Calculated properties

Q: What does N12 give for MnBa$_{2}$N$_{4}$ (Fmmm, no. 69)?
A: The calculated E$_{g}$ is 0.00 eV.

Q: What does PET-OMAD-S (machine-learned potential) give for a (100)-oriented Pb$_{4}$S$_{3}$Se surface (Pmmn, no. 59) (film 4.2 angstroms in thickness)?
A: The surface energy γ is 0.27 J/m².

Task: estimate the HSE06 result for PrKO$_{2}$ (R$\bar{3}$m, no. 166).
Answer: calculated E$_{g}$ 0.00 eV

Q: What does N12 give for a neutral Fe vacancy (site 2 of 5) in Fe7Pt3Ni2 (P2/m) (24-atom cell)?
A: The electronic density of states near the Fermi level (within about 0.4 eV) is 1.020 states/eV per atom, the spin polarisation near the Fermi level is -38.93 %, the total magnetic moment per cell is 39.1 μ_B and the highest spin moment of any atom is 2.740 μ_B.